Calculated properties

Compound & Space group & Theory & Computed energy gap for the semiconducting spin direction [eV] \\
\hline
La1 Mn2 O6 Sr1 & Imm2, No. 44 & r²SCAN+U & 3.24 \\